Calculated properties

alpha-aluminum(III) oxide (No. 167), Mg–Si defect pair (Mg_{Al}–Si_{Al}), charge -1, spin 1/2, about C1 symmetry, nucleus: O with 3 Al at 1.80 to 1.92 Å, 2.34 Å from the atom with the most spin
functional: r²SCAN on HSE06 geometries
remark: this charge is never the stable one
¹⁷O nuclear quadrupole coupling e²Qq/h: 2.26 MHz
Voronoi spin population of the atom: 0.087 electrons